DFT results

m-HfO$_2$, vacancy–Lu defect pair (Va$_{\mathrm{O}}$–Lu$_{\mathrm{Hf}}$), O site type: 3 × Hf at mean 2.08 Å, spin polarization 0 μB at q = +1 and 1 μB at q = 0, metastable minimum used for q = 0
functional: HISS
remark: such values missed their lab check
Franck–Condon shift d$_{FC}$ in charge state +1, from the geometry of charge state 0: 1.39 eV
Huang–Rhys S of the final charge state +1 after a vertical transition at the geometry of charge state 0: 46
effective vibrational energy ħΩ of the charge +1 state along the +1/0 configuration coordinate: 26 meV
Franck–Condon shift d$_{FC}$ in charge state 0, from the geometry of charge state +1: 1.41 eV
Huang–Rhys S of the final charge state 0 after a vertical transition at the geometry of charge state +1: 45
effective vibrational energy ħΩ of the charge 0 state along the +1/0 configuration coordinate: 27 meV

monoclinic ZrO2 (space group P21/c), N on O's site, on the O site with 3 Zr neighbours at a mean 2.09 Å, net spin 0 μB at charge +1 and 1 μB at charge 0
functional: HISS
remark: one charge is never the lowest (negative U); a lower electronic state was found; such values missed their lab check
Franck–Condon shift d$_{FC}$ in charge state +1, from the geometry of charge state 0: 2.69 eV

zinc-blende SiGe (space group F$\bar{4}$3m), vacancy–Sb defect pair (Va$_{\mathrm{Si}}$–Sb$_{\mathrm{Si}}$), ordered alloy, total magnetic moment 1 μB for q = 0 and 2 μB for q = -1
functional: HISS
remark: the same atoms are lower as another defect; the spin is unsure; such values missed their lab check
Franck–Condon shift d$_{FC}$ in charge state 0, from the geometry of charge state -1: 0.14 eV
Huang–Rhys S of the final charge state 0 after a vertical transition at the geometry of charge state -1: 13
effective vibrational energy ħΩ of the charge 0 state along the 0/-1 configuration coordinate: 11 meV
Franck–Condon shift d$_{FC}$ in charge state -1, from the geometry of charge state 0: 0.16 eV
Huang–Rhys S of the final charge state -1 after a vertical transition at the geometry of charge state 0: 19
effective vibrational energy ħΩ of the charge -1 state along the 0/-1 configuration coordinate: 9 meV

zinc-blende CdTe (space group F$\bar{4}$3m), Cd-site Ti (Ti$_{\mathrm{Cd}}$), total magnetization (μB): 1 for q = +1, 2 for q = 0
functional: HISS
remark: such values missed their lab check
Franck–Condon shift d$_{FC}$ in charge state +1, from the geometry of charge state 0: 0.31 eV
Huang–Rhys S of the final charge state +1 after a vertical transition at the geometry of charge state 0: 20
effective vibrational energy ħΩ of the charge +1 state along the +1/0 configuration coordinate: 14 meV
Franck–Condon shift d$_{FC}$ in charge state 0, from the geometry of charge state +1: 0.31 eV
Huang–Rhys S of the final charge state 0 after a vertical transition at the geometry of charge state +1: 21
effective vibrational energy ħΩ of the charge 0 state along the +1/0 configuration coordinate: 14 meV

tetragonal SrTiO$_3$ (space group I4/mcm), Ti-site Tc (Tc$_{\mathrm{Ti}}$), total magnetization (μB): 3 for q = 0, 2 for q = -1
functional: HISS
remark: depends on the cell's size; may include a distortion of the host itself; such values missed their lab check
Franck–Condon shift d$_{FC}$ in charge state 0, from the geometry of charge state -1: 0.86 eV
Huang–Rhys S of the final charge state 0 after a vertical transition at the geometry of charge state -1: 18
effective vibrational energy ħΩ of the charge 0 state along the 0/-1 configuration coordinate: 38 meV
effective vibrational energy ħΩ of the charge -1 state along the 0/-1 configuration coordinate: 38 meV
emission FWHM at 0 K for hole capture in charge state -1: 0.53 eV

diamond cubic Si, Ru interstitial defect (Ru$_{\mathrm{i}}$), total magnetization (μB): 1 for q = +1, 2 for q = 0
functional: HSE
remark: such values missed their lab check
Franck–Condon shift d$_{FC}$ in charge state +1, from the geometry of charge state 0: 0.03 eV
Huang–Rhys S of the final charge state +1 after a vertical transition at the geometry of charge state 0: 1.3
effective vibrational energy ħΩ of the charge +1 state along the +1/0 configuration coordinate: 22 meV
Franck–Condon shift d$_{FC}$ in charge state 0, from the geometry of charge state +1: 0.03 eV
Huang–Rhys S of the final charge state 0 after a vertical transition at the geometry of charge state +1: 1.3
effective vibrational energy ħΩ of the charge 0 state along the +1/0 configuration coordinate: 22 meV

wurtzite GaN, Ge–Fe defect pair (Ge$_{\mathrm{Ga}}$–Fe$_{\mathrm{Ga}}$), total magnetization (μB): 5 for q = +1, 4 for q = 0
functional: HSE
remark: such values missed their lab check
Franck–Condon shift d$_{FC}$ in charge state +1, from the geometry of charge state 0: 0.55 eV
Huang–Rhys S of the final charge state +1 after a vertical transition at the geometry of charge state 0: 7.8
effective vibrational energy ħΩ of the charge +1 state along the +1/0 configuration coordinate: 65 meV
Franck–Condon shift d$_{FC}$ in charge state 0, from the geometry of charge state +1: 0.53 eV
Huang–Rhys S of the final charge state 0 after a vertical transition at the geometry of charge state +1: 7.9
effective vibrational energy ħΩ of the charge 0 state along the +1/0 configuration coordinate: 61 meV

alpha-quartz SiO2 (space group P3221), Zr on Si's site next to interstitial Li, net spin 0 μB at charge +1 and 1 μB at charge 0
functional: DD-r2SCAN
remark: such values missed their lab check
Franck–Condon shift d$_{FC}$ in charge state +1, from the geometry of charge state 0: 1.36 eV
Huang–Rhys S of the final charge state +1 after a vertical transition at the geometry of charge state 0: 38
effective vibrational energy ħΩ of the charge +1 state along the +1/0 configuration coordinate: 29 meV
Franck–Condon shift d$_{FC}$ in charge state 0, from the geometry of charge state +1: 1.40 eV
Huang–Rhys S of the final charge state 0 after a vertical transition at the geometry of charge state +1: 38
effective vibrational energy ħΩ of the charge 0 state along the +1/0 configuration coordinate: 31 meV